Simulation summary

compound & symmetry & system & theory & remark & result & measured \\
\hline
orthorhombic Cd$_{2}$MgO$_{4}$Pb & Amm2 & - & PBE & - & ΔH$_{f}$ -1.31 eV per atom & - \\
tetragonal AsMn$_{2}$Na$_{2}$Sb & P4mm & - & HSEsol & - & magnetic moment 0.00 μB per atom & - \\
trigonal Al$_{2}$As$_{4}$BGa & P3m1 & - & vdW-DF2 & doubtful: the gap is so narrow that the bands may be inverted & directionally averaged hole effective mass (harmonic mean) 0.154 m0 & - \\
rhombohedral Ge$_{3}$Si & R3m & - & GFN1-xTB (tight binding) & without LO-TO splitting & top zone-centre optical mode 322 cm-1 & - \\
InTe & - & 2D sheet & HSE06@PBE & - & electron affinity χ 3.85 eV & - \\
monoclinic O$_{8}$TiV$_{2}$W & Pm & - & r2SCAN & - & magnetic moment 0.28 μB per atom & - \\
stannite CdCu$_{2}$Se$_{4}$Sn & I-42m & +1% [110] uniaxial strain & r2SCAN & - & calculated E$_{g}$ 0.00 eV & unstrained CdCu2Se4Sn (stannite, I-42m): band gap 0.9 eV (298 K) \\
orthorhombic CSn & Imm2 & - & LDA & - & ΔH$_{f}$ 1.08 eV per atom & - \\